Computed values

Task: estimate the PBE+D3 result for SiGe3N4O2 (P1) (remark: doubtful: it includes the strain energy of another functional's geometry).
Answer: energy of mixing from Si2N2O and Ge2N2O in the Cmc21 structure 3.103 meV/atom

Task: estimate the B3LYP+D3(BJ) result for SiGeN2O (P21) (remark: doubtful: it includes the strain energy of another functional's geometry).
Answer: energy of mixing from Si2N2O and Ge2N2O in the Cmc21 structure 2.632 meV/atom